- Mg3Te2Cl2 (I2_13, #199): r²SCAN calculated smallest direct gap 3.180 eV
- ordered In0.75Al0.25Sb (P-43m, #215): HSE06 calculated smallest direct gap 0.783 eV
- Ti2Pt2GeSi (R3m): GW (G0W0 from r2SCAN) calculated smallest direct gap 1.806 eV
- AgZnGaS3 (Cm, #8): evGW0@r2SCAN calculated smallest direct gap 2.185 eV
- GaGeO3 (P-31m, #162): r²SCAN calculated smallest direct gap 3.133 eV
- Hg2Zn3S2Se3 (R3m): HSE06 calculated smallest direct gap 0.772 eV, hole mass (harmonic mean over directions) 0.299 m_e
- CsK2Cu3As2 (R-3m, #166): B3LYP calculated smallest direct gap 2.531 eV
- Ag2HgSiSe4 (I-42m, #121), applied [110]–[001] shear of +2.25%: HISS calculated smallest direct gap 1.453 eV, energy relative to the unstrained cell 0.871 meV/atom, shear stress 0.463 GPa
- Au2CdSiS3Te (Cm, #8): HSE06 calculated smallest direct gap 1.356 eV
- ordered Hf0.5Ti0.5SiS4 (I-4m2, #119), under uniaxial strain of -1.5% in the [100] direction: PBEsol calculated smallest direct gap 1.193 eV
- ordered Mg0.5Zn0.5InF3 (Fm-3m, #225): AM05 calculated smallest direct gap 2.705 eV
- Ag2ZnGeS3Te (Cm, #8): DD-r2SCANH calculated smallest direct gap 1.248 eV